Calculated properties

Ge4SSe2Te (Pm) / r²SCAN (remark: doubtful: it includes the strain energy of another functional's geometry) / heat of formation: -0.14 eV per atom
HfZr2CN2 (C2/c) / LDA / calculated VBM–CBM gap: 0.00 eV